Simulation summary

* CH<sub>3</sub>N* → CH<sub>3</sub>* + N* on the Mo/Si-terminated (110) surface of tetragonal MoSi<sub>2</sub>: optB88-vdW//rev-vdW-DF2 (remark: not checked against measurements) reaction energy relative to isolated adsorbed species, without coadsorbate interactions -0.02 eV
* the reaction Ir(hfac)(CO)2* + O* → Ir(hfac)(CO)* + CO2* on Ir(100), hfac: hexafluoroacetylacetonate: optB88-vdW//rev-vdW-DF2 (remark: this method puts whole depositions too far uphill; a bond is so stretched that an adsorbate may be little more than its pieces) reaction energy relative to isolated adsorbed species, without coadsorbate interactions 0.17 eV
* WO<sub>3</sub> (amorphous), reaction W-O + HF → W-F + H-O of one molecule with one W-O bond, at one 1.94 Å bond picked as typical, with the attacked W bonded to 6 O, and the leaving O to 2 W at an angle of 121° to the bond: rev-vdW-DF2 on r²SCAN+rVV10 geometries (remark: the same calculation in r2SCAN+rVV10 missed its lab check on reaction energies; a learned potential made the glass; its cells are open ones, with large voids; the search is unsure in glasses with a metal; the attacked bond doesn't fully break) E(product) − E(empty glass) − E(free molecule) 0.31 eV
* formation of cyclo[CCH(O)CH<sub>2</sub>CH<sub>2</sub>CCHCHCH<sub>2</sub>]* and H* from cyclo[CCH(O)CH<sub>2</sub>CH<sub>2</sub>CCHCH<sub>2</sub>CH<sub>2</sub>]* on the Rh(100) facet: r²SCAN+rVV10//rev-vdW-DF2 (remark: not checked against measurements) reaction energy relative to isolated adsorbed species, without coadsorbate interactions -0.63 eV
* reaction CH* → C* + H* on Si-terminated tetragonal WSi2(112) precovered with 4.8 Cl per nm², 1.24 nm² cell: rev-vdW-DF2 (remark: not checked against measurements) reaction energy relative to isolated adsorbed species, without coadsorbate interactions 1.21 eV
* bare Nb(110), reaction Ti(NMe2)4 → Ti(NMe2)3* + NMe2* (dissociative adsorption), 1.23 nm² cell: r²SCAN+rVV10 (remark: not checked against measurements) ΔE<sub>rxn</sub> from the separated reactants to the product -2.67 eV, E<sub>rxn</sub> at the most stable site found (product vs. separated reactants) -3.37 eV
* the reaction Ni(CH3N(CH3)CH2CHN(CH3)CH3)* → Ni* + CH3N(CH3)CH2CHN(CH3)CH3* on Ni/Si-terminated NiSi(010) (axes b < a < c): r²SCAN+rVV10//rev-vdW-DF2 (remark: this method puts whole depositions too far uphill) reaction energy relative to isolated adsorbed species, without coadsorbate interactions -0.04 eV
* fluorine-passivated Ge(100)-2×1 surface with one fluorine atom on each dimer atom, etch step (*Ge)GeF3 + HF(g) → *GeH + GeF4(g) (HF breaking the last Ge-Ge back bond; once the site has reacted with 2 F2), 1.28 nm² cell: HSE06-D3(BJ)//r²SCAN+rVV10 with a ωB97M-V cluster correction (remark: not checked against measurements; may include the relief of strain in an etched pit; other bonds change too) overall reaction energy (isolated reactants to isolated products) 0.32 eV, relative energy of the adsorbed product state (separated reactants = 0) -0.13 eV, desorption energy of the gas-phase product 0.44 eV
* SiH<sub>2</sub>Cl<sub>2</sub>(ads) → SiHCl<sub>2</sub>(ads) + H(ads) on NiSi<sub>2</sub>(111) (Si termination, Cl precoverage 8.7 nm⁻²), 1.15 nm² cell: rev-vdW-DF2 (remark: not checked against measurements; the surface itself rearranges; an adsorbed state may be short-lived) reaction energy relative to isolated adsorbed species, without coadsorbate interactions 0.94 eV
* the reaction SiH2Cl2* → SiHCl2* + H* on Si-terminated TaSi2(10-12) precovered with 7.9 CH3 per nm², 1.53 nm² cell: r²SCAN+rVV10//rev-vdW-DF2 (remark: not checked against measurements; the surface itself rearranges; an adsorbed state may be short-lived; it may split as it lands; the layer rearranges into a higher form than its reference, and a lower one may exist; the layer has a lower arrangement that the search missed) reaction energy relative to isolated adsorbed species, without coadsorbate interactions -0.41 eV
* β-Si<sub>3</sub>N<sub>4</sub>(0001) with NH<sub>2</sub> and NH coverages of 6.0 and 6.0 nm⁻², etch step (*N)GeF3 + HF(g) → *NH + GeF4(g) (HF breaking the last Ge-N back bond; once the site has reacted with 2 HF; Ge in place of the reacting Si atom; the site also has a dative bond to *NH; the site also has a dative bond to *NH2), 1.50 nm² cell: rev-vdW-DF2//r²SCAN+rVV10 (remark: not checked against measurements; other bonds change too; the reference surface relaxed to a lower form) overall reaction energy (isolated reactants to isolated products) 0.56 eV
* reaction NiHCl* + H* → NiCl* + H<sub>2</sub>* on the Ni(111) surface: optB88-vdW//rev-vdW-DF2 (remark: this method puts whole depositions too far uphill) reaction energy relative to isolated adsorbed species, without coadsorbate interactions 0.94 eV